At the GGA-PBEsol level, Ga$_{5}$AlN$_{5}$As [P3] (remark: doubtful) shows a mean clamped-ion dielectric constant of 7.202 and a n$_{∞}$ (orientational average) of 2.684.

According to HLE16, Ag$_{2}$SiSe$_{3}$ [Cmc2$_{1}$] has a mean clamped-ion dielectric constant of 5.617 and a n$_{∞}$ (orientational average) of 2.370.